Calculated properties

Q: What does DFT (r2SCAN) give for Ba4B2ON4 (C2/m)?
A: The magnetic moment is 0.00 μB per atom.

Q: What does DFT (r2SCAN) give for Zn4RhK (P4/mmm)?
A: The magnetic moment is 0.00 μB per atom.

Q: What does DFT (r2SCAN) give for NaPdIn (P4/nmm)?
A: The magnetic moment is 0.00 μB per atom.

Task: estimate the r2SCAN+U result for ordered K0.5Na0.5NiO2 (Cm).
Answer: magnetic moment 0.00 μB per atom

Task: estimate the r2SCAN+rVV10 result for RuReCl6 (Pnnm).
Answer: magnetic moment 0.00 μB per atom

Q: What does DFT (PBE) give for NbPtGe (Pnma)?
A: The magnetic moment is 0.00 μB per atom.

Task: estimate the r2SCAN+rVV10 result for PbTaO4 (P2/c).
Answer: magnetic moment 0.00 μB per atom

Task: estimate the DFT (r2SCAN) result for CaPt6B3 (P-3m1).
Answer: magnetic moment 0.00 μB per atom

Q: What does DFT (PBE) give for BeCo3Ti3Si2 (P-62m)?
A: The magnetic moment is 0.15 μB per atom.

Task: estimate the DFT (r2SCAN) result for K3Ni2Cl2F5 (I4/mmm).
Answer: magnetic moment 0.00 μB per atom

Q: What does DFT (PBE) give for Zn2RaSi2 (I4/mmm)?
A: The magnetic moment is 0.00 μB per atom.

Task: estimate the DFT (r2SCAN) result for VUS3 (Pnma).
Answer: magnetic moment 1.00 μB per atom